DFT results

r²SCAN predicts that Mg$_8$Ag$_2$Au [C2/m] has a stiffness matrix element C$_{46}$ of 2.0 GPa. r²SCAN+rVV10 predicts that β-titanium hydrogen phosphate has a Ti root mean square displacement (1D RMSD) at 298 K of 0.073 Å, a H root mean square displacement (1D RMSD) at 298 K of 0.197 Å, a P root mean square displacement (1D RMSD) at 298 K of 0.081 Å and an O root mean square displacement (1D RMSD) at 298 K of 0.116 Å. r²SCAN predicts that iridium-193 Mössbauer spectra of SrNi$_2$Ir$_3$ [P6/mmm] has a ΔE$_Q$(Ir) of -2.84 mm/s, an EFG tensor eigenvalue V$_{zz}$ for Ir of -18.4 ×10²¹ V/m² and an asymmetry parameter η of the Ir EFG tensor of 0.13. HSE predicts that Ru on Si's site in amorphous Si3N4 (remark: this method failed its lab check in oxides; a learned potential made the glass) has a site-to-site standard deviation of the ε(+1/0) transition level relative to the valence band maximum of 0.31 eV, a site-to-site standard deviation of the ε(0/-1) transition level relative to the valence band maximum of 0.34 eV and a site-to-site standard deviation of the ε(-1/-2) transition level relative to the valence band maximum of 0.47 eV. r²SCAN+SOC predicts that CaMnRhGe2 [I-4m2] has a magnetic anisotropy constant K of 0.22 MJ/m³ and a magnetic anisotropy energy (MAE) of 0.12 meV per magnetic atom. HSE gives a randomly substituted solid solution of ZnSn$_x$Si$_{1-x}$As$_2$ (x = 0.875) [I$\bar{4}$2d] a calculated band-gap bowing of 0.33 eV. r²SCAN gives amorphous Zr–Cu–Ti (53 at.% Zr, 35 at.% Cu and 12 at.% Ti) (remark: a learned potential made the glass; the density missed its lab check) a mean coordination by solid-angle shells of 12.160 and a mean bond length by solid-angle shells of 2.961 Å. r²SCAN gives Sr$_2$PdZn$_3$ [Fmmm] a visible light transmission (VLT) through a 10 nm film of 39 %.